DFT results

pseudomorphic Pt film on Hf(0001) by PBEsol (remark: the same calculation in r2SCAN+rVV10 missed its lab check on wetting) -> per-atom energy of deposited monolayer 1 relative to the unstrained bulk metal (negative if the film wets the substrate) -1.19 eV, energy change per atom on transferring metal from its unstrained bulk to monolayer 2 1.01 eV, energy change per atom on transferring metal from its unstrained bulk to monolayer 3 0.49 eV, formation energy of the first monolayer per unit area, from the bulk metal and the bare substrate -2.21 J/m², energy cost per atom of placing the first monolayer in the second layer, with the substrate's top layer above it 0.18 eV
pseudomorphic Os on monolayer h-BN by PBEsol (remark: the same calculation in r2SCAN+rVV10 missed its lab check on wetting) -> per-atom energy of deposited monolayer 1 relative to the unstrained bulk metal (negative if the film wets the substrate) 2.64 eV, energy change per atom on transferring metal from its unstrained bulk to monolayer 2 0.41 eV, energy change per atom on transferring metal from its unstrained bulk to monolayer 3 0.87 eV, formation energy of the first monolayer per unit area, from the bulk metal and the bare substrate 7.80 J/m², monolayer binding energy per adatom, relative to atoms in vacuum, for the first ML (> 0 if bound) 6.82 eV
pseudomorphic Ta on Au(111) by rev-vdW-DF2 (remark: the same calculation in r2SCAN+rVV10 missed its lab check on wetting) -> per-atom energy of deposited monolayer 1 relative to the unstrained bulk metal (negative if the film wets the substrate) 0.91 eV, energy change per atom on transferring metal from its unstrained bulk to monolayer 2 -0.17 eV, energy change per atom on transferring metal from its unstrained bulk to monolayer 3 0.11 eV, formation energy of the first monolayer per unit area, from the bulk metal and the bare substrate 1.96 J/m², monolayer binding energy per adatom, relative to atoms in vacuum, for the first ML (> 0 if bound) 7.35 eV, energy cost per atom of placing the first monolayer in the second layer, with the substrate's top layer above it -0.94 eV
pseudomorphic Cu film on Ta(110) by PBEsol (remark: the same calculation in r2SCAN+rVV10 missed its lab check on wetting) -> per-atom energy of deposited monolayer 1 relative to the unstrained bulk metal (negative if the film wets the substrate) -0.14 eV, energy change per atom on transferring metal from its unstrained bulk to monolayer 2 0.20 eV, energy change per atom on transferring metal from its unstrained bulk to monolayer 3 0.40 eV, formation energy of the first monolayer per unit area, from the bulk metal and the bare substrate -0.30 J/m², monolayer binding energy per adatom, relative to atoms in vacuum, for the first ML (> 0 if bound) 4.22 eV, energy cost per atom of placing the first monolayer in the second layer, with the substrate's top layer above it 0.93 eV